First-principles data

At the r2SCAN+rVV10 level, ordered Sb₂Se₀.₇₅S₂.₂₅ (space group P-1) shows a ΔHf of -0.31 eV atom⁻¹.
According to DFT-r2SCAN, VMn₃ (space group Immm) has a ΔHf of -0.10 eV atom⁻¹.